Computed values

LAK on r2SCAN geometries run on amorphous mixed oxide of indium, gallium and zinc in the atomic proportions 1:2:1, O atom (bonded to 2 In and 1 Zn; 2.61 Å from the defect) at interstitial H (charge +1; as a hydroxyl; nearest metals Zn at 2.5 Å, Zn at 2.5 Å, Zn at 2.5 Å, Ga at 3.2 Å and Ga at 3.2 Å) (remark: such values missed their lab check; a learned potential made the glass) finished: C_Q (e²qQ/h) of ¹⁷O = 5.24 MHz
HSE06 on r2SCAN geometries run on amorphous In-Ga-Zn oxide (In:Ga:Zn = 1:1:2), O atom (bonded to 2 In and 1 Zn; to 2 In and 2 Zn without the defect; 1.78 Å from the defect) at interstitial H (charge +1; as a hydroxyl; nearest metals Zn at 2.3 Å, In at 2.5 Å, Zn at 2.6 Å, In at 2.7 Å and Zn at 3.2 Å) (remark: such values missed their lab check; a learned potential made the glass) finished: C_Q (e²qQ/h) of ¹⁷O = 4.27 MHz
r2SCAN with semicore states run on a-InGaZnO4, O atom (bonded to 3 Ga at 1.85 to 1.91 Å), quenched, defect-free, sample ID 1 (remark: such values missed their lab check; a learned potential made the glass) finished: C_Q (e²qQ/h) of ¹⁷O = 5.40 MHz
LAK on r2SCAN geometries run on amorphous mixed oxide of indium, gallium and zinc in the atomic proportions 5:1:3, O atom (bonded to 3 In and 1 Zn; 3.84 Å from the defect) at interstitial H (charge -1; as a hydroxyl; nearest metals Zn at 2.6 Å, In at 2.8 Å, In at 2.9 Å, In at 3.1 Å and In at 3.1 Å) (remark: such values missed their lab check; a learned potential made the glass; metals trap two of the electrons, and in HSE06 such forms are almost never as stable as charge +1; includes a lasting rearrangement of the glass) finished: C_Q (e²qQ/h) of ¹⁷O = 2.94 MHz
HSE06 on r2SCAN geometries run on amorphous In-Ga-Zn oxide (In:Ga:Zn = 2:1:2), O atom (bonded to 2 In, 1 Ga and 1 Zn; 2.85 Å from the defect) at an O vacancy holding one H (charge +1; as H on metal; the missing O was bonded to 2 Ga and 1 Zn; nearest metals Ga at 1.8 Å, Zn at 2.1 Å, Ga at 2.3 Å, Zn at 2.9 Å and In at 3.2 Å) (remark: such values missed their lab check; a learned potential made the glass) finished: C_Q (e²qQ/h) of ¹⁷O = 3.64 MHz
LAK on r2SCAN geometries run on amorphous mixed oxide of indium, gallium and zinc in the atomic proportions 2:1:3, O atom (bonded to 3 In and 1 Ga; 3.97 Å from the defect) at an O vacancy holding one H (charge +1; as H on metal; the missing O was bonded to 2 In and 1 Zn; nearest metals Zn at 1.8 Å, In at 2.0 Å, In at 2.3 Å, In at 3.3 Å and Zn at 3.5 Å) (remark: such values missed their lab check; a learned potential made the glass) finished: C_Q (e²qQ/h) of ¹⁷O = 2.41 MHz
LAK on r2SCAN geometries run on amorphous mixed oxide of indium, gallium and zinc in the atomic proportions 1:3:2, O atom (bonded to 3 Ga and 1 Zn; 2.52 Å from the defect) at an O vacancy holding one H (charge +1; as H on metal; the missing O was bonded to 3 Ga and 1 Zn; nearest metals Ga at 1.8 Å, Ga at 2.2 Å, Ga at 2.3 Å, Zn at 2.3 Å and Ga at 2.9 Å) (remark: such values missed their lab check; a learned potential made the glass) finished: C_Q (e²qQ/h) of ¹⁷O = -2.70 MHz
HSE06 on r2SCAN geometries run on a-In2O3, O atom (neighbours In at 2.09 Å (which has 6 O), In at 2.14 Å (5 O), In at 2.17 Å (6 O), In at 2.20 Å (5 O); 3.01 Å from the defect) at an O vacancy (charge 0; the missing O was bonded to 4 In; nearest metals In at 1.6 Å, In at 1.8 Å, In at 2.2 Å, In at 2.5 Å and In at 3.6 Å) (remark: such values missed their lab check; a learned potential made the glass) finished: C_Q (e²qQ/h) of ¹⁷O = -1.83 MHz, electric-field-gradient (EFG) asymmetry η = 0.20
HSE06 on r2SCAN geometries run on amorphous In-Ga oxide (In:Ga = 2:1), O atom (bonded to 3 In and 1 Ga; 2.98 Å from the defect) at an O vacancy holding two H (charge 0; as two H on metals; the missing O was bonded to 4 In; nearest metals In at 2.1 Å, In at 2.2 Å, In at 2.6 Å, In at 2.6 Å and In at 3.5 Å) (remark: such values missed their lab check; a learned potential made the glass) finished: C_Q (e²qQ/h) of ¹⁷O = 1.95 MHz
HSE06 on r2SCAN geometries run on amorphous In-Ga-Zn oxide (In:Ga:Zn = 2:1:1), O atom (bonded to 2 In, 1 Ga and 1 Zn; 2.87 Å from the defect) at an O vacancy (charge +2; the missing O was bonded to 2 In and 2 Zn; nearest metals Zn at 2.2 Å, Zn at 2.4 Å, In at 2.5 Å, In at 2.7 Å and Ga at 2.9 Å) (remark: such values missed their lab check; a learned potential made the glass; includes a lasting rearrangement of the glass) finished: C_Q (e²qQ/h) of ¹⁷O = 2.49 MHz
HSE06 on r2SCAN geometries run on amorphous indium-zinc oxide (1:1 In:Zn), O atom (bonded to 3 In and 1 Zn at 2.06 to 2.17 Å), quenched, defect-free, sample ID 1 (remark: such values missed their lab check; a learned potential made the glass) finished: C_Q (e²qQ/h) of ¹⁷O = -2.93 MHz
r2SCAN meta-GGA run on amorphous indium-gallium oxide (1:1 In:Ga), O atom (neighbours Ga at 1.85 Å (which has 6 O), Ga at 1.96 Å (5 O), In at 2.01 Å (5 O); 2.88 Å from the defect) at an O vacancy holding one H (charge -1; as H on metal; the missing O was bonded to 1 In and 2 Ga; nearest metals Ga at 1.9 Å, Ga at 2.1 Å, In at 2.2 Å, In at 3.5 Å and Ga at 3.7 Å) (remark: such values missed their lab check; a learned potential made the glass; metals trap two of the electrons, and in HSE06 such forms are almost never as stable as charge +1) finished: C_Q (e²qQ/h) of ¹⁷O = 5.23 MHz, electric-field-gradient (EFG) asymmetry η = 0.25
HSE06 on r2SCAN geometries run on amorphous mixed oxide of indium, gallium and zinc in the atomic proportions 2:2:1, O atom (bonded to 2 In and 1 Ga at 1.83 to 2.12 Å), quenched, defect-free, sample ID 3 (remark: such values missed their lab check; a learned potential made the glass) finished: C_Q (e²qQ/h) of ¹⁷O = 4.19 MHz
r2SCAN meta-GGA run on amorphous mixed oxide of indium, gallium and zinc in the atomic proportions 10:1:1, O atom (bonded to 2 In and 1 Ga at 1.83 to 2.10 Å), quenched, defect-free, sample ID 1 (remark: such values missed their lab check; a learned potential made the glass) finished: C_Q (e²qQ/h) of ¹⁷O = 4.82 MHz, electric-field-gradient (EFG) asymmetry η = 0.18
HSE06 on r2SCAN geometries run on a-Ga2O3, O atom (bonded to 3 Ga; 3.65 Å from the defect) at an O vacancy (charge +2; the missing O was bonded to 3 Ga; nearest metals Ga at 1.9 Å, Ga at 2.1 Å, Ga at 2.3 Å, Ga at 3.0 Å and Ga at 3.1 Å) (remark: such values missed their lab check; a learned potential made the glass; includes a lasting rearrangement of the glass) finished: C_Q (e²qQ/h) of ¹⁷O = 5.38 MHz